Task: estimate the DD-RSH-CAM result for a carbon-on-oxygen substitution in KBePO4 (potassium beryllium phosphate) (space group No. 33) (4a site at (0.01, 0.59, 0.01)).
Answer: charge-state transition level (2−/−) referenced to the VBM 8.38 eV and charge-state transition level (2−/−) under the CBM 1.75 eV

Task: estimate the DFT (r2SCAN) result for a neutral oxygen vacancy in GaAl7O12 (space group No. 148) (at (0.01, 0.83, 0.08), Wyckoff 18f, μ_O at the O-rich limit).
Answer: formation energy before geometry optimization 6.85 eV and change in total magnetic moment 0.0 μB